Simulation summary

Compound & System & Theory & Shortest bond from adsorbate Al to surface Ru [Å] & Shortest bond from adsorbate Al to surface Al [Å] & Shortest bond from adsorbate H to surface Ru [Å] & Al-N bond length within the adsorbate [Å] & Longest C-N bond length within the adsorbate [Å] & Al-C bond length within the adsorbate [Å] \\
\hline
AlH(Me-amd) adsorbed on Al/Ru-terminated RuAl(110) & Me-amd: N,N'-dimethylacetamidinate & rev-vdW-DF2 & 2.45 & 2.90 & 1.69 & 1.93 & 1.44 & 2.35 \\